First-principles data

Compound & System & Theory & Shortest Cr-C distance [Å] & Shortest Cr-N distance [Å] \\
\hline
gaseous Cr(CO)5(N2)⁻ & doublet, in loosely held pieces, anion of: pentacarbonyl(dinitrogen)chromium & ωB97X-D3(BJ) & 1.813 & 4.404 \\